Calculations on an O atom (bonded to 3 Ga; 3.61 Å from the defect) at an O vacancy with two H 3.9 and 4.1 Å away (charge 0; as two H on metals; the missing O was bonded to 3 Ga; the metals nearest to the vacant site are Ga at 2.1 Å, Ga at 2.1 Å, Ga at 2.8 Å, Ga at 2.9 Å and Ga at 2.9 Å) in amorphous In-Ga oxide (In:Ga = 1:5) with LAK on r²SCAN geometries (remark: such values missed their lab check; a learned potential made the glass; includes a lasting rearrangement of the glass) yield a quadrupole coupling C_Q of ¹⁷O of 5.84 MHz.
With r²SCAN with semicore states, we obtain for an O atom (bonded to 2 In and 1 Ga at 1.83 to 2.14 Å) in non-crystalline In–Ga–Zn oxide with [In]:[Ga]:[Zn] = 2:3:1 (defect-free, melt-quenched sample 5) (remark: such values missed their lab check; a learned potential made the glass) a quadrupole coupling C_Q of ¹⁷O of 4.10 MHz.